Simulation summary

- Fe2GaNNi (P4/mmm, #123): r²SCAN σ_abs/V for a small spherical nanoparticle in water at λ = 400–700 nm 12 μm²/μm³, σ_abs/V for a small spherical nanoparticle in water at λ = 700–1350 nm 4.0 μm²/μm³